Q: What does HSE06 with spin–orbit coupling give for electrons as charge carriers in Mo$_{3}$Te$_{2}$Se$_{2}$S$_{2}$ (space group #156)?
A: The Seebeck coefficient (1e+18 cm⁻³ doping, 600 K) is 15 μV K⁻¹, the Seebeck coefficient (1e+19 cm⁻³ doping, 600 K) is 15 μV K⁻¹, the Seebeck coefficient (1e+20 cm⁻³ doping, 600 K) is 9 μV K⁻¹ and the Seebeck coefficient (1e+21 cm⁻³ doping, 600 K) is -19 μV K⁻¹.

Q: What does r²SCAN with spin–orbit coupling give for hole transport in Ba$_{2}$SrSnO (space group #74) (remark: The undoped crystal's own electrons and holes change the coefficient by 10 μV/K or more up to 10¹⁹ per cm³ at 300 K, up to 10²⁰ at 600 K and up to 10²⁰ at 900 K, and the second set's often at heavier doping and lower temperature too. Those values, of which some even have their sign reversed, hang on the overlap, and on giving electrons and holes the same relaxation time. r2SCAN can close a real gap. HSE06 gives these bands no gap)?
A: The Seebeck coefficient (1e+18 cm⁻³ doping, 600 K) is 9 μV K⁻¹, the Seebeck coefficient (1e+19 cm⁻³ doping, 600 K) is 35 μV K⁻¹, the Seebeck coefficient (1e+20 cm⁻³ doping, 600 K) is 91 μV K⁻¹ and the Seebeck coefficient (1e+21 cm⁻³ doping, 600 K) is 55 μV K⁻¹.

Q: What does HSE06 with spin–orbit coupling give for electrons as charge carriers in Mg$_{4}$P$_{6}$N$_{12}$S (space group #217)?
A: The Seebeck coefficient (1e+18 cm⁻³ doping, 600 K) is -496 μV K⁻¹, the Seebeck coefficient (1e+19 cm⁻³ doping, 600 K) is -300 μV K⁻¹ and the Seebeck coefficient (1e+20 cm⁻³ doping, 600 K) is -127 μV K⁻¹.

Q: What does HSE06 with spin–orbit coupling give for hole transport in Al(SO$_{4}$)(OH) (space group #15)?
A: The Seebeck coefficient (1e+18 cm⁻³ doping, 600 K) is 780 μV K⁻¹, the Seebeck coefficient (1e+19 cm⁻³ doping, 600 K) is 581 μV K⁻¹, the Seebeck coefficient (1e+20 cm⁻³ doping, 600 K) is 383 μV K⁻¹ and the Seebeck coefficient (1e+21 cm⁻³ doping, 600 K) is 188 μV K⁻¹.

Task: estimate the r²SCAN with spin–orbit coupling result for holes in Li3YBi2 (space group P-3m1) (remark: The undoped crystal's own electrons and holes change the coefficient by 10 μV/K or more up to 10²⁰ per cm³ at 300 K, up to 10²⁰ at 600 K and up to 10²⁰ at 900 K, and the second set's often at heavier doping and lower temperature too. Those values, of which some even have their sign reversed, hang on the overlap, and on giving electrons and holes the same relaxation time. r2SCAN can close a real gap. HSE06 gives these bands no gap).
Answer: Seebeck coefficient (1e+18 cm⁻³ doping, 600 K) -24 μV K⁻¹, Seebeck coefficient (1e+19 cm⁻³ doping, 600 K) -23 μV K⁻¹, Seebeck coefficient (1e+20 cm⁻³ doping, 600 K) -6 μV K⁻¹ and Seebeck coefficient (1e+21 cm⁻³ doping, 600 K) 30 μV K⁻¹

Q: What does HSE06 with spin–orbit coupling give for holes in CsAg3Se2 (space group C2/m)?
A: The Seebeck coefficient (1e+18 cm⁻³ doping, 600 K) is 619 μV K⁻¹, the Seebeck coefficient (1e+19 cm⁻³ doping, 600 K) is 421 μV K⁻¹, the Seebeck coefficient (1e+20 cm⁻³ doping, 600 K) is 226 μV K⁻¹ and the Seebeck coefficient (1e+21 cm⁻³ doping, 600 K) is 80 μV K⁻¹.

Task: estimate the r²SCAN with spin–orbit coupling result for electrons in Na2SiO3 (space group Cmc21).
Answer: Seebeck coefficient (1e+18 cm⁻³ doping, 600 K) -489 μV K⁻¹, Seebeck coefficient (1e+19 cm⁻³ doping, 600 K) -293 μV K⁻¹ and Seebeck coefficient (1e+20 cm⁻³ doping, 600 K) -120 μV K⁻¹

Task: estimate the HSE06 with spin–orbit coupling result for hole transport in Ca$_{2}$ZnPN (space group #11).
Answer: Seebeck coefficient (1e+18 cm⁻³ doping, 600 K) 535 μV K⁻¹, Seebeck coefficient (1e+19 cm⁻³ doping, 600 K) 339 μV K⁻¹, Seebeck coefficient (1e+20 cm⁻³ doping, 600 K) 162 μV K⁻¹ and Seebeck coefficient (1e+21 cm⁻³ doping, 600 K) 41 μV K⁻¹

Q: What does HSE06 with spin–orbit coupling give for hole transport in ZnPtO$_{3}$ (space group #148)?
A: The Seebeck coefficient (1e+18 cm⁻³ doping, 600 K) is 796 μV K⁻¹, the Seebeck coefficient (1e+19 cm⁻³ doping, 600 K) is 598 μV K⁻¹, the Seebeck coefficient (1e+20 cm⁻³ doping, 600 K) is 399 μV K⁻¹ and the Seebeck coefficient (1e+21 cm⁻³ doping, 600 K) is 203 μV K⁻¹.

Task: estimate the HSE06 with spin–orbit coupling result for electrons as charge carriers in TlZrF$_{5}$ (space group #14).
Answer: Seebeck coefficient (1e+18 cm⁻³ doping, 600 K) -683 μV K⁻¹, Seebeck coefficient (1e+19 cm⁻³ doping, 600 K) -485 μV K⁻¹, Seebeck coefficient (1e+20 cm⁻³ doping, 600 K) -290 μV K⁻¹ and Seebeck coefficient (1e+21 cm⁻³ doping, 600 K) -116 μV K⁻¹

Q: What does HSE06 with spin–orbit coupling give for hole transport in disilver oxalate (AgCO$_{2}$) (space group #14)?
A: The Seebeck coefficient (1e+18 cm⁻³ doping, 600 K) is 832 μV K⁻¹, the Seebeck coefficient (1e+19 cm⁻³ doping, 600 K) is 633 μV K⁻¹, the Seebeck coefficient (1e+20 cm⁻³ doping, 600 K) is 435 μV K⁻¹ and the Seebeck coefficient (1e+21 cm⁻³ doping, 600 K) is 236 μV K⁻¹.

Task: estimate the r²SCAN with spin–orbit coupling result for electrons as charge carriers in chalcopyrite BeGeP$_{2}$ (remark: The undoped crystal's own electrons and holes change the coefficient by 10 μV/K or more up to 10¹⁸ per cm³ at 900 K, and the second set's often at heavier doping and lower temperature too. Those values hang on the gap, and on giving electrons and holes the same relaxation time. r2SCAN usually makes a gap too narrow. HSE06 gives these bands a gap of 1.58 eV).
Answer: Seebeck coefficient (1e+18 cm⁻³ doping, 600 K) -541 μV K⁻¹, Seebeck coefficient (1e+19 cm⁻³ doping, 600 K) -346 μV K⁻¹, Seebeck coefficient (1e+20 cm⁻³ doping, 600 K) -172 μV K⁻¹ and Seebeck coefficient (1e+21 cm⁻³ doping, 600 K) -75 μV K⁻¹

Task: estimate the r²SCAN with spin–orbit coupling result for electrons as charge carriers in BiTeSe$_{3}$ (space group #11) (remark: The undoped crystal's own electrons and holes change the coefficient by 10 μV/K or more up to 10²¹ per cm³ at 300 K, up to 10²¹ at 600 K and up to 10²¹ at 900 K, and the second set's often at heavier doping and lower temperature too. Those values hang on the overlap, and on giving electrons and holes the same relaxation time. r2SCAN can close a real gap. HSE06 gives these bands no gap).
Answer: Seebeck coefficient (1e+18 cm⁻³ doping, 600 K) -2 μV K⁻¹, Seebeck coefficient (1e+19 cm⁻³ doping, 600 K) -2 μV K⁻¹, Seebeck coefficient (1e+20 cm⁻³ doping, 600 K) -2 μV K⁻¹ and Seebeck coefficient (1e+21 cm⁻³ doping, 600 K) -5 μV K⁻¹

Q: What does HSE06 with spin–orbit coupling give for electrons as charge carriers in Ta$_{2}$Mo$_{2}$O$_{11}$ (space group #166)?
A: The Seebeck coefficient (1e+18 cm⁻³ doping, 600 K) is -566 μV K⁻¹, the Seebeck coefficient (1e+19 cm⁻³ doping, 600 K) is -370 μV K⁻¹, the Seebeck coefficient (1e+20 cm⁻³ doping, 600 K) is -188 μV K⁻¹ and the Seebeck coefficient (1e+21 cm⁻³ doping, 600 K) is -82 μV K⁻¹.

Task: estimate the HSE06 with spin–orbit coupling result for electrons in CsCa(N3)3·H2O (space group P-1).
Answer: Seebeck coefficient (1e+18 cm⁻³ doping, 600 K) -694 μV K⁻¹, Seebeck coefficient (1e+19 cm⁻³ doping, 600 K) -495 μV K⁻¹, Seebeck coefficient (1e+20 cm⁻³ doping, 600 K) -296 μV K⁻¹ and Seebeck coefficient (1e+21 cm⁻³ doping, 600 K) -98 μV K⁻¹

Task: estimate the r²SCAN with spin–orbit coupling result for holes in SnTeSe4 (space group C2/m) (remark: The undoped crystal's own electrons and holes change the coefficient by 10 μV/K or more up to 10¹⁸ per cm³ at 300 K, up to 10¹⁹ at 600 K and up to 10²⁰ at 900 K, and the second set's often at heavier doping and lower temperature too. Those values, of which some even have their sign reversed, hang on the gap, and on giving electrons and holes the same relaxation time. r2SCAN usually makes a gap too narrow. HSE06 gives these bands a gap of 0.47 eV).
Answer: Seebeck coefficient (1e+18 cm⁻³ doping, 600 K) -19 μV K⁻¹, Seebeck coefficient (1e+19 cm⁻³ doping, 600 K) 158 μV K⁻¹, Seebeck coefficient (1e+20 cm⁻³ doping, 600 K) 238 μV K⁻¹ and Seebeck coefficient (1e+21 cm⁻³ doping, 600 K) 96 μV K⁻¹

Q: What does HSE06 with spin–orbit coupling give for hole transport in AgSnVO$_{5}$ (space group #15) (remark: The holes are so heavy that they may hop rather than move in bands, which the calculation assumes)?
A: The Seebeck coefficient (1e+18 cm⁻³ doping, 600 K) is 800 μV K⁻¹, the Seebeck coefficient (1e+19 cm⁻³ doping, 600 K) is 602 μV K⁻¹, the Seebeck coefficient (1e+20 cm⁻³ doping, 600 K) is 403 μV K⁻¹ and the Seebeck coefficient (1e+21 cm⁻³ doping, 600 K) is 201 μV K⁻¹.

Task: estimate the r²SCAN with spin–orbit coupling result for hole transport in gallium(III) iodate (Ga(IO$_{3}$)$_{3}$) (space group #173) (remark: The holes are so heavy that they may hop rather than move in bands, which the calculation assumes).
Answer: Seebeck coefficient (1e+18 cm⁻³ doping, 600 K) 840 μV K⁻¹, Seebeck coefficient (1e+19 cm⁻³ doping, 600 K) 642 μV K⁻¹, Seebeck coefficient (1e+20 cm⁻³ doping, 600 K) 443 μV K⁻¹ and Seebeck coefficient (1e+21 cm⁻³ doping, 600 K) 245 μV K⁻¹

Task: estimate the r²SCAN with spin–orbit coupling result for electrons as charge carriers in SrNiC$_{2}$ (space group #38) (remark: The undoped crystal's own electrons and holes change the coefficient by 10 μV/K or more up to 10¹⁹ per cm³ at 300 K, up to 10²⁰ at 600 K and up to 10²⁰ at 900 K, and the second set's often at heavier doping and lower temperature too. Those values hang on the gap, and on giving electrons and holes the same relaxation time. r2SCAN usually makes a gap too narrow. HSE06 gives these bands a gap of 0.51 eV).
Answer: Seebeck coefficient (1e+18 cm⁻³ doping, 600 K) -44 μV K⁻¹, Seebeck coefficient (1e+19 cm⁻³ doping, 600 K) -65 μV K⁻¹, Seebeck coefficient (1e+20 cm⁻³ doping, 600 K) -194 μV K⁻¹ and Seebeck coefficient (1e+21 cm⁻³ doping, 600 K) -122 μV K⁻¹

Task: estimate the HSE06 with spin–orbit coupling result for hole transport in tetragonal BIT.
Answer: Seebeck coefficient (1e+18 cm⁻³ doping, 600 K) 588 μV K⁻¹, Seebeck coefficient (1e+19 cm⁻³ doping, 600 K) 390 μV K⁻¹, Seebeck coefficient (1e+20 cm⁻³ doping, 600 K) 193 μV K⁻¹ and Seebeck coefficient (1e+21 cm⁻³ doping, 600 K) 51 μV K⁻¹

Q: What does HSE06 with spin–orbit coupling give for hole transport in tin triphosphide (SnP$_{3}$) (space group #166)?
A: The Seebeck coefficient (1e+18 cm⁻³ doping, 600 K) is 5 μV K⁻¹, the Seebeck coefficient (1e+19 cm⁻³ doping, 600 K) is 5 μV K⁻¹, the Seebeck coefficient (1e+20 cm⁻³ doping, 600 K) is 5 μV K⁻¹ and the Seebeck coefficient (1e+21 cm⁻³ doping, 600 K) is 3 μV K⁻¹.

Task: estimate the r²SCAN with spin–orbit coupling result for electrons in TbIr3B2 (space group P6/mmm) (remark: The undoped crystal's own electrons and holes change the coefficient by 10 μV/K or more up to 10²¹ per cm³ at 300 K, up to 10²¹ at 600 K and up to 10²¹ at 900 K, and the second set's often at heavier doping and lower temperature too. Those values hang on the overlap, and on giving electrons and holes the same relaxation time. r2SCAN can close a real gap. In the DFT code and without spin-orbit coupling, HSE06 gives these bands no gap).
Answer: Seebeck coefficient (1e+18 cm⁻³ doping, 600 K) -21 μV K⁻¹, Seebeck coefficient (1e+19 cm⁻³ doping, 600 K) -21 μV K⁻¹, Seebeck coefficient (1e+20 cm⁻³ doping, 600 K) -21 μV K⁻¹ and Seebeck coefficient (1e+21 cm⁻³ doping, 600 K) -21 μV K⁻¹

Q: What does r²SCAN with spin–orbit coupling give for hole transport in Ba$_{3}$CaSn$_{2}$O$_{6}$ (space group #164)?
A: The Seebeck coefficient (1e+18 cm⁻³ doping, 600 K) is 578 μV K⁻¹, the Seebeck coefficient (1e+19 cm⁻³ doping, 600 K) is 380 μV K⁻¹, the Seebeck coefficient (1e+20 cm⁻³ doping, 600 K) is 194 μV K⁻¹ and the Seebeck coefficient (1e+21 cm⁻³ doping, 600 K) is 61 μV K⁻¹.

Q: What does HSE06 with spin–orbit coupling give for hole transport in In$_{3}$GaP$_{4}$ (space group #215)?
A: The Seebeck coefficient (1e+18 cm⁻³ doping, 600 K) is 628 μV K⁻¹, the Seebeck coefficient (1e+19 cm⁻³ doping, 600 K) is 431 μV K⁻¹, the Seebeck coefficient (1e+20 cm⁻³ doping, 600 K) is 242 μV K⁻¹ and the Seebeck coefficient (1e+21 cm⁻³ doping, 600 K) is 88 μV K⁻¹.